Calculated properties

Li2BaTiO4 (I-42m) by BEEF-vdW → formation energy from the elements -2.76 eV/atom
rhombohedral Ir$_4$Ni (R$\bar{3}$m) by PBEsol → elastic constant C$_{33}$ 658.7 GPa, elastic constant C$_{44}$ 179.1 GPa, isotropic Poisson ratio (VRH) 0.256, longitudinal acoustic velocity (polycrystalline average) 5.535 km s⁻¹, S-wave velocity of the polycrystalline material 3.169 km s⁻¹, Debye temperature Θ$_D$ from the average sound velocity 440.9 K
Cs2AuCl (R3m) by PET-MAD-S 1.6 (machine-learned potential) → incompressibility 12 GPa
Nb3HfCN3 (I4mm) by MACE-MPA-0 (machine-learned potential) → elastic constant C$_{44}$ 56.71 GPa, isotropic Poisson ratio (VRH) 0.348, longitudinal acoustic velocity (polycrystalline average) 6.626 km s⁻¹, S-wave velocity of the polycrystalline material 3.196 km s⁻¹, Debye temperature Θ$_D$ from the average sound velocity 476.6 K
triclinic Tl$_2$SiSe$_3$ (P$\bar{1}$), ε$_{biax}$ = -1.6% in the (001) plane by PBEsol → softest optical mode frequency at q = 0 (negative if unstable) 24.90 1/cm
monoclinic Mo$_3$WO$_{12}$ (Cm), at a pressure of 6 GPa by HSE06 → computed direct gap E$_g$,dir 2.290 eV
KAgTe (P4/nmm) by r²SCAN → m$_h$* (harmonic average over directions) 0.421 m₀
triclinic VMoS$_3$Se (P1) by r2SCAN+D3(BJ)-ATM+SOC → DOS near E$_F$ (about ±0.4 eV) 0.524 states/eV per atom
tetragonal CeFeGe$_3$ (I4mm), under uniaxial strain of +2% in the [001] direction, other dimensions fixed by rSCAN → computed energy gap 0.00 eV; vs measured: unstrained CeFeGe3 (BaNiSn3 type, I4mm): band gap = 0 eV (a metal, no gap)
hexagonal SrHOBr (P6$_3$mc) by RPA@r2SCAN → formation energy from the elements -2.25 eV/atom
ScIn2AlN4 (Cmmm) by PBEsol (remark: doubtful) → static dielectric constant ε$_0$ 82.4
rhombohedral Mg$_2$Zn$_2$S$_3$Te (R3m), ε$_{biax}$ = +1.5% in the (0001) plane by PBEsol → computed direct gap E$_g$,dir 0.290 eV
orthorhombic TaNb$_3$Ni$_2$ (Amm2), -2.4% equibiaxial strain in (100), other strain components zero by HISS → computed energy gap 0.00 eV
tetragonal HgBeC$_4$N$_4$S$_4$ (I$\bar{4}$) by PBEsol (remark: without LO-TO splitting) → ω$_{max}$(Γ) 2192 1/cm
pyrite-type MgO$_2$, ε$_{biax}$ = -1.5% in the (001) plane by MS-PBEl → volume per atom 9.5 Å³ per atom
monoclinic K$_2$CoF$_2$Br$_2$ (C2/m), ε$_{biax}$ = +1% in the (001) plane by PBEsol (remark: doubtful: the cell isn't fully relaxed; without LO-TO splitting) → ω$_{max}$(Γ) 455 1/cm